Computed values

AuPt (Pm3̄m); WC; mean density of states in a window of roughly ±0.2 eV centred on E_F 0.760 states/eV per atom; avg. Fermi velocity v_F 4.278 10⁵ m/s
ordered Hf₀.₅Ti₁.₅CN (Pmm2), uniaxial [010] strain of +3%; PBE; mean density of states in a window of roughly ±0.2 eV centred on E_F 0.294 states/eV per atom
CoNi₆Pt (P4/mmm); PBE; mean density of states in a window of roughly ±0.2 eV centred on E_F 1.404 states/eV per atom; spin polarization around the Fermi energy -72.03 %; max. atomic spin moment m_s 1.798 μ_B
FeMnO3 (R-3); PBE; mean density of states in a window of roughly ±0.2 eV centred on E_F 0.372 states/eV per atom; spin polarization around the Fermi energy -99.98 %; max. atomic spin moment m_s 3.508 μ_B